Simulation summary

triclinic SiCO$_{4}$ (space group P1) | r²SCAN | Hill shear modulus 41.65 GPa | Young's modulus E in the Hill approximation 105.1 GPa | ω$_{max}$(Γ) of the simulation cell 1247 1/cm | E$_{mix}$ (ref. SiO$_{2}$ and CO$_{2}$, both P1) 30.84 meV/atom | Poisson's ratio from the Hill-averaged bulk and shear moduli 0.262 | longitudinal sound speed in the polycrystalline material 7.277 km s⁻¹
Ti3NbMoSi3 (space group P4mm) | SevenNet-l3i5 (machine-learned potential) | Hill shear modulus 41.15 GPa | Young's modulus E in the Hill approximation 112.6 GPa | elastic constant C$_{11}$ 163.5 GPa | elastic constant C$_{12}$ 138.9 GPa | elastic constant C$_{13}$ 123.2 GPa | elastic constant C$_{33}$ 188.7 GPa
tetragonal VTaAl$_{6}$ (space group P4/mmm) | PET-MAD-S 1.6 (machine-learned potential) | Hill shear modulus 104.4 GPa | Young's modulus E in the Hill approximation 246.9 GPa | elastic constant C$_{11}$ 247.6 GPa | elastic constant C$_{12}$ 101.9 GPa | elastic constant C$_{13}$ 47.40 GPa | elastic constant C$_{33}$ 280.9 GPa
HgCd5S2Te4 (space group P3m1) | GGA-PBEsol | Hill shear modulus 13.60 GPa | Young's modulus E in the Hill approximation 37.08 GPa | elastic constant C$_{11}$ 63.40 GPa | elastic constant C$_{12}$ 37.77 GPa | elastic constant C$_{13}$ 31.99 GPa | elastic constant C$_{33}$ 75.79 GPa
orthorhombic ZnHg$_{4}$STe$_{4}$ (space group Imm2) | PET-MAD-S 1.6 (machine-learned potential) | Hill shear modulus 14.49 GPa | Young's modulus E in the Hill approximation 39.14 GPa | Poisson's ratio from the Hill-averaged bulk and shear moduli 0.351 | longitudinal sound speed in the polycrystalline material 2.932 km s⁻¹ | transverse sound velocity v$_{t}$ of the polycrystalline aggregate 1.405 km s⁻¹ | θ$_{D}$ from the mean sound velocity 148.3 K
orthorhombic Al$_{3}$P$_{2}$As (space group Pmn2$_{1}$) | GFN1-xTB (tight binding) | Hill shear modulus 34.76 GPa | Young's modulus E in the Hill approximation 89.35 GPa | Poisson's ratio from the Hill-averaged bulk and shear moduli 0.285 | Vickers hardness (empirical model) 5.248 GPa | longitudinal sound speed in the polycrystalline material 6.419 km s⁻¹ | transverse sound velocity v$_{t}$ of the polycrystalline aggregate 3.517 km s⁻¹
BiPTe2I2 (space group Pm) | PET-OMat-S+D3(BJ) (machine-learned potential) | Hill shear modulus 8.83 GPa | Young's modulus E in the Hill approximation 22.96 GPa | Poisson's ratio from the Hill-averaged bulk and shear moduli 0.300
trigonal RbMgSbI$_{6}$ (space group P312) | GGA-PBEsol | Hill shear modulus 4.00 GPa | Young's modulus E in the Hill approximation 10.58 GPa | elastic constant C$_{11}$ 21.95 GPa | elastic constant C$_{12}$ 10.71 GPa | elastic constant C$_{13}$ 8.04 GPa
tetragonal Ti$_{3}$W$_{5}$ (space group I-4m2) | PET-OMAD-S (machine-learned potential) | Hill shear modulus 60.06 GPa | Young's modulus E in the Hill approximation 164.5 GPa | elastic constant C$_{11}$ 293.1 GPa | elastic constant C$_{12}$ 170.6 GPa | elastic constant C$_{13}$ 170.0 GPa | elastic constant C$_{33}$ 288.6 GPa
Be4SO7 (space group F-43m) | GGA-PBEsol | Hill shear modulus 134.4 GPa | Young's modulus E in the Hill approximation 330.5 GPa | elastic constant C$_{11}$ 307.8 GPa | elastic constant C$_{12}$ 151.8 GPa | elastic constant C$_{44}$ 193.4 GPa | Poisson's ratio from the Hill-averaged bulk and shear moduli 0.230
In3Ga2N5 (space group I-4m2) | GGA-PBEsol | Hill shear modulus 68.11 GPa | Young's modulus E in the Hill approximation 178.0 GPa | elastic constant C$_{11}$ 267.2 GPa | elastic constant C$_{12}$ 62.26 GPa | elastic constant C$_{13}$ 127.5 GPa | elastic constant C$_{33}$ 209.8 GPa
Sn2Se3Te (space group P3m1) | HSE06+D3(BJ) | Hill shear modulus 20.99 GPa | Young's modulus E in the Hill approximation 53.46 GPa | elastic constant C$_{11}$ 102.5 GPa | elastic constant C$_{12}$ 32.61 GPa | elastic constant C$_{13}$ 20.87 GPa | elastic constant C$_{33}$ 40.65 GPa
hexagonal PdPtGe (space group P6$_{3}$mc) | PET-OMat-S (machine-learned potential) | Hill shear modulus 46.51 GPa | Young's modulus E in the Hill approximation 126.5 GPa | elastic constant C$_{11}$ 243.0 GPa | elastic constant C$_{12}$ 151.6 GPa | elastic constant C$_{13}$ 122.0 GPa | elastic constant C$_{33}$ 151.4 GPa
trigonal CdHgZn$_{2}$Se$_{4}$ (space group P3m1) | PET-OMAD-S+D3(BJ) (machine-learned potential) | Hill shear modulus 17.91 GPa | Young's modulus E in the Hill approximation 48.86 GPa | elastic constant C$_{11}$ 79.64 GPa | elastic constant C$_{12}$ 47.59 GPa | elastic constant C$_{13}$ 44.24 GPa | elastic constant C$_{33}$ 110.8 GPa
DyNi2O6 (space group P-31m) | CHGNet 0.3.0 (machine-learned potential) | Hill shear modulus 41.54 GPa | Young's modulus E in the Hill approximation 111.1 GPa | elastic constant C$_{11}$ 160.7 GPa | elastic constant C$_{12}$ 100.8 GPa | elastic constant C$_{13}$ 83.84 GPa | elastic constant C$_{33}$ 165.0 GPa
monoclinic AgCdInSe$_{3}$ (space group Cm) | PET-OMat-S (machine-learned potential) | Hill shear modulus 13.85 GPa | Young's modulus E in the Hill approximation 37.59 GPa | Poisson's ratio from the Hill-averaged bulk and shear moduli 0.357 | longitudinal sound speed in the polycrystalline material 3.395 km s⁻¹ | transverse sound velocity v$_{t}$ of the polycrystalline aggregate 1.603 km s⁻¹ | θ$_{D}$ from the mean sound velocity 174.1 K
trigonal NbW$_{3}$Ti$_{2}$C$_{3}$ (space group P3m1) | PET-MAD-S 1.6 (machine-learned potential) | Hill shear modulus 93.47 GPa | Young's modulus E in the Hill approximation 247.4 GPa | elastic constant C$_{11}$ 395.9 GPa | elastic constant C$_{12}$ 127.7 GPa | elastic constant C$_{13}$ 162.0 GPa | elastic constant C$_{33}$ 409.8 GPa
tetragonal Ti$_{2}$TaPd (space group P4/mmm) | MACE-MPA-0 (machine-learned potential) | Hill shear modulus 45.27 GPa | Young's modulus E in the Hill approximation 123.9 GPa | elastic constant C$_{11}$ 191.4 GPa | elastic constant C$_{12}$ 136.8 GPa | elastic constant C$_{13}$ 135.3 GPa | elastic constant C$_{33}$ 216.4 GPa
tetragonal TaTiMoRh (space group P4mm) | PET-OMat-S (machine-learned potential) | Hill shear modulus 73.89 GPa | Young's modulus E in the Hill approximation 197.4 GPa | elastic constant C$_{11}$ 308.7 GPa | elastic constant C$_{12}$ 179.3 GPa | elastic constant C$_{13}$ 115.6 GPa | elastic constant C$_{33}$ 364.3 GPa
monoclinic HfPtSSe$_{3}$ (space group Pm) | optB88-vdW | Hill shear modulus 21.23 GPa | Young's modulus E in the Hill approximation 53.67 GPa | Poisson's ratio from the Hill-averaged bulk and shear moduli 0.264
cubic Ba$_{2}$AlBiO$_{6}$ (space group Fm-3m) | MACE-MPA-0+D3(BJ) (machine-learned potential) | Hill shear modulus 75.60 GPa | Young's modulus E in the Hill approximation 189.9 GPa | elastic constant C$_{11}$ 205.6 GPa | elastic constant C$_{12}$ 92.01 GPa | elastic constant C$_{44}$ 91.56 GPa | Poisson's ratio from the Hill-averaged bulk and shear moduli 0.256
rhombohedral Y$_{6}$MoO$_{12}$ (space group R-3) | PET-MAD-S 1.6 (machine-learned potential) | Hill shear modulus 68.93 GPa | Young's modulus E in the Hill approximation 178.9 GPa | elastic constant C$_{11}$ 232.6 GPa | elastic constant C$_{12}$ 118.0 GPa | elastic constant C$_{13}$ 92.10 GPa | elastic constant C$_{33}$ 258.4 GPa
tetragonal ordered Cs$_{0.5}$Rb$_{1.5}$Se (space group P-4m2) | SevenNet-l3i5+D3(BJ) (machine-learned potential) | Hill shear modulus 5.38 GPa | Young's modulus E in the Hill approximation 14.38 GPa | elastic constant C$_{11}$ 21.55 GPa | elastic constant C$_{12}$ 12.74 GPa | elastic constant C$_{13}$ 9.63 GPa | elastic constant C$_{33}$ 24.54 GPa
orthorhombic ReMoB$_{2}$ (space group Amm2) | PET-OMat-S (machine-learned potential) | Hill shear modulus 147.1 GPa | Young's modulus E in the Hill approximation 382.4 GPa | Poisson's ratio from the Hill-averaged bulk and shear moduli 0.300 | longitudinal sound speed in the polycrystalline material 6.476 km s⁻¹ | transverse sound velocity v$_{t}$ of the polycrystalline aggregate 3.460 km s⁻¹ | θ$_{D}$ from the mean sound velocity 529.4 K
tetragonal MnFe (space group P4/mmm) | PET-OMAD-S (machine-learned potential) | Hill shear modulus 154.7 GPa | Young's modulus E in the Hill approximation 391.8 GPa | ω$_{max}$(Γ) of the simulation cell 219.5 1/cm | enthalpy of mixing ΔH$_{mix}$ with respect to pure Fm-3m iron and Fm-3m manganese -35.89 meV/atom | Poisson's ratio from the Hill-averaged bulk and shear moduli 0.266 | longitudinal sound speed in the polycrystalline material 7.296 km s⁻¹
monoclinic RbCdIrI$_{4}$Cl$_{2}$ (space group C2) | GGA-PBEsol | Hill shear modulus 3.74 GPa | Young's modulus E in the Hill approximation 10.29 GPa | ω$_{max}$(Γ) of the simulation cell 314.2 1/cm | Poisson's ratio from the Hill-averaged bulk and shear moduli 0.377 | longitudinal sound speed in the polycrystalline material 1.959 km s⁻¹ | transverse sound velocity v$_{t}$ of the polycrystalline aggregate 0.872 km s⁻¹
rhombohedral In$_{2}$Al$_{5}$As$_{4}$Bi$_{3}$ (space group R3m) | PET-MAD-S 1.6 (machine-learned potential) | Hill shear modulus 26.87 GPa | Young's modulus E in the Hill approximation 68.94 GPa | elastic constant C$_{11}$ 90.65 GPa | elastic constant C$_{12}$ 33.75 GPa | elastic constant C$_{13}$ 30.84 GPa | elastic constant C$_{33}$ 105.0 GPa
Cu2AuIn2 (space group P3m1) | PET-OMat-S (machine-learned potential) | Hill shear modulus 24.15 GPa | Young's modulus E in the Hill approximation 65.94 GPa | elastic constant C$_{11}$ 110.3 GPa | elastic constant C$_{12}$ 78.39 GPa | elastic constant C$_{13}$ 46.75 GPa | elastic constant C$_{33}$ 172.3 GPa
NaCl-type SnSe | r²SCAN | Hill shear modulus 31.01 GPa | Young's modulus E in the Hill approximation 78.36 GPa | elastic constant C$_{11}$ 136.9 GPa | elastic constant C$_{12}$ 14.34 GPa | elastic constant C$_{44}$ 18.93 GPa | Poisson's ratio from the Hill-averaged bulk and shear moduli 0.263 [observed: SnSe (α, Pnma): shear modulus 16 GPa, Young's modulus 39 GPa, Poisson's ratio 0.22]
monoclinic BaAs$_{2}$ (space group C2/c) | GGA-PBEsol | Hill shear modulus 19.86 GPa | Young's modulus E in the Hill approximation 52.28 GPa | Poisson's ratio from the Hill-averaged bulk and shear moduli 0.316 | longitudinal sound speed in the polycrystalline material 3.576 km s⁻¹ | transverse sound velocity v$_{t}$ of the polycrystalline aggregate 1.854 km s⁻¹ | θ$_{D}$ from the mean sound velocity 204.7 K
tetragonal YZrBi (space group I4/mmm) | PET-OMAD-S (machine-learned potential) | Hill shear modulus 33.44 GPa | Young's modulus E in the Hill approximation 87.27 GPa | elastic constant C$_{11}$ 95.44 GPa | elastic constant C$_{12}$ 65.96 GPa | elastic constant C$_{13}$ 55.86 GPa | elastic constant C$_{33}$ 126.3 GPa
KAgZn3SO3 (space group Cm) | GGA-PBEsol | Hill shear modulus 20.20 GPa | Young's modulus E in the Hill approximation 53.73 GPa | ω$_{max}$(Γ) of the simulation cell 602.8 1/cm | Poisson's ratio from the Hill-averaged bulk and shear moduli 0.330 | longitudinal sound speed in the polycrystalline material 4.015 km s⁻¹ | transverse sound velocity v$_{t}$ of the polycrystalline aggregate 2.022 km s⁻¹